Calculated properties

Within DFT (LDA), Cs3 In2 Rb1 Te4 Tl2 (space group Pm, no. 6) is found to have a hole effective mass m_h* harmonically averaged over directions of 0.756 m_0 and an enthalpy of mixing ΔH_mix from the Pm end members Cs2TlInTe2 and Rb2TlInTe2 of -1.342 meV atom⁻¹.